Relaxed structures from a DFT study of the aqueous cleavage of the Si-N bond of Si(OH)3-NHSi(OH)3 (a cluster model of silicon nitride) by water; 3 further explicit waters

They can include metastable forms and fragments. Learned potentials proposed many of the starting structures.

An intermediate (15 H, 1 N, 10 O and 2 Si atoms, singlet), relaxed in B3LYP-D4 in a continuum of water:
28
pbc="F F F"
O 0.69 -2.401 1.367
Si -0.885 -2.69 1.126
O -1.929 -2.117 2.238
O -1.207 -4.281 1.027
N -1.254 -1.776 -0.374
Si -0.752 0.146 -0.293
O 0.76 -0.141 0.164
O -1.934 0.329 0.875
O -1.194 0.272 -1.885
O -0.486 2.118 -0.235
O 1.082 2.777 -2.233
O 2.613 0.631 -1.578
O 1.367 1.917 1.739
H 0.917 -1.496 0.939
H -2.131 -1.165 2.111
H -0.565 -4.873 0.606
H -2.245 -1.849 -0.631
H 1.27 1.042 1.266
H -2.103 1.226 1.196
H -1.169 1.142 -2.308
H 0.062 2.319 0.567
H 0.077 2.459 -1.004
H 1.755 2.064 -2.066
H 1.554 3.615 -2.114
H 3.417 0.843 -1.081
H 1.955 0.305 -0.895
H 1.074 1.754 2.648
H -0.741 -2.169 -1.172
